Simulation summary

α-cristobalite SiO<sub>2</sub>(101) terminated by 4.9 non-geminal single silanol groups per nm², reaction O-Co(iPr-amd)* + H2S → O-Co(SH)* + HiPr-amd (co-reactant's ligand exchange; following O-H* + Co(iPr-amd)2 → O-Co(iPr-amd)* + HiPr-amd; the grafted Co is bonded to one O and one OH of the surface; iPr-amd = N,N'-diisopropylacetamidinato), 1.63 nm² supercell
functional: transition-state theory on ωB97M-V//r2SCAN+rVV10
remark: r2SCAN+rVV10 missed its lab check on barriers; the products lie above the transition state; the reference surface isn't in its lowest form; the reference surface relaxed to a lower form
log10 of the surface reaction rate constant in s⁻¹, starting from the adsorbed state, at 300 °C: 10.4
log10 of the surface reaction rate constant in s⁻¹, starting from the adsorbed state, at 400 °C: 10.6